DFT (r2SCAN) gives Cl_i in rock salt indium arsenide [Fm-3m] a net cell magnetic moment change ΔM for one added Cl atom of 0.00 μB.

r2SCAN+rVV10 predicts that triclinic OsSi4P4 [P1] has a ΔH_f of -0.38 eV per atom.